| Crystal | Space group | Theory | Absorption cross section per unit volume of a small sphere in water from 400 to 700 nm [μm²/μm³] | Absorption cross section per unit volume of a small sphere in water from 700 to 1350 nm [μm²/μm³] |
|---|---|---|---|---|
| Al2MnRh3 | P4/mmm, No. 123 | r2SCAN | 18 | 5.3 |
| InYZn | P6_3mc, No. 186 | r2SCAN | 15 | 3.0 |
| AlB2-type uranium diboride | - | r2SCAN | 12 | 3.7 |
| MnRh3H4 | Pm-3m | r2SCAN | 13 | 4.6 |
| Mg3Rh2Si | Fd-3m, No. 227 | r2SCAN | 13 | 5.6 |
| Pd3Sc4Zn2 | C2/m, No. 12 | r2SCAN | 19 | 7.7 |
| Ca2Pt2Y3 | C2/m, No. 12 | r2SCAN | 30 | 6.3 |
| Ag4AlAu4 | I4/mmm, No. 139 | r2SCAN | 35 | 1.3 |